Formula & System & Theory & Remark & Effective vibrational quantum ħΩ at charge +1 along the generalized coordinate Q between charge states +1 and 0 [meV] & Huang–Rhys factor S for relaxation in charge state 0 from the geometry of charge state +1 & Effective vibrational quantum ħΩ at charge 0 along the generalized coordinate Q between charge states +1 and 0 [meV] \\
\hline
m-HfO$_2$ & Ag substitutional on Hf (AgHf), M$_{tot}$ = 0 μ_B at q = +1, M$_{tot}$ = 1 μ_B at q = 0 & HSE06 & one charge is never the lowest (negative U); one vibration describes it poorly; such values missed their lab check & 79 & 48 & 28 \\